Calculated properties

The (10-10) face of Ba5Nb4O15 (P-3m1, #164) (terminated by a half layer of O, with Ba2NbO2 beneath, from the bulk band edges) was studied in DFT (r2SCAN), where its ionization potential equals 5.65 eV.

Within hybrid DFT (HSE06), the (100) face of SrZnPF (P4/nmm, #129) (SrZnPF-terminated, with SrZnPF beneath, from the bulk band edges) is found to have an electron affinity of 2.36 eV.

Within r2SCAN with HSE06 band edges, the Nb(Hf) defect in Hf3GeO8 (P-43m, #215) is found to have a unpaired electrons (charge +1) of 0.00, a unpaired electrons (charge 0) of 1 and a unpaired electrons (charge -1) of 2.

Within DFT (r2SCAN), the (110) face of Co5Al3 (Cmmm, #65) (terminated by a half layer of CoAl, with CoAl and 2 Co beneath) is found to have a moment within spheres of topmost atoms (Co) of 1.61 μB.

The (101) face of ErCo2B2 (I4/mmm, #139) (B-terminated, with Co beneath) was studied in DFT (r2SCAN), where its outer atoms move out from slab middle (B) equals -0.14 Å.

Within r2SCAN+rVV10, the (11-2) face of La6P2Se3S (C2/m, #12) (La6P2Se3S-terminated, with La6P2Se3S beneath) is found to have a work function of 2.41 eV.

The Sr(i) defect in Sr3ScP3 (P21/c, #14) was studied in r2SCAN+rVV10 with HSE06 band edges (remark: further charges may be stable), where its unpaired electrons (charge +2) equals 0.00 and its unpaired electrons (charge +1) equals 1.

Within DFT (r2SCAN), U2N2Se (P-3m1, #164) is found to have a nearest neighbours (U–N) of 2.28 Å and a nearest neighbours (U–Se) of 3.04 Å.

The (001) face of Ba2MgGa3Al4 (P-4m2, #115) (terminated by a half layer of Ba, with Ga beneath and, on the other side, terminated by a half layer of Ba, with Al beneath) was studied in DFT (r2SCAN), where its mean surface energy equals 0.96 J/m² and its mean tensile surface stress averaged over directions equals 1.1 N/m.

The (110) surface of NbBe2 (Fd-3m) (ending in half a plane of Be over NbBe) was studied in DFT (r2SCAN), where its work function equals 4.53 eV.

Within DFT (r2SCAN), the (100) face of YCoIn5 (P4/mmm, #123) (YCoIn2-terminated, with 3 In beneath) is found to have a work function of 4.02 eV.

Within r2SCAN+rVV10 with HSE06 band edges, the H(i) defect in Sc2GeTe4 (C2/m, #12) is found to have a transition level above valence band (+1/-1) of 0.24 eV and a transition level below conduction band (+1/-1) of 0.56 eV.

GdB2C2 (P4/mbm, #127) was studied in DFT (r2SCAN), where its net moment equals 0.00 μB per atom.

Within DFT (r2SCAN), chalcopyrite CdGeP2 is found to have a nearest neighbours (Ge–P) of 2.34 Å and a nearest neighbours (Cd–P) of 2.56 Å.

Within r2SCAN with HSE06 band edges, the F(O) defect in TiSnO4 (I41md, #109) (site 8b at 0 0.2 0.24, in the growth that favours it most) (remark: further charges may be stable) is found to have a formation energy with Fermi level in mid gap of -1.00 eV.

Within DFT (r2SCAN), the (F(O) + Si(In)) complex in bixbyite In2O3 (Ia-3, #206) is found to have a lowest energy found relative to the nearest pair (charge +2, 4.78 Å apart) of 0.63 eV and a lowest energy found relative to the nearest pair (charge +2, 4.98 Å apart) of 0.31 eV.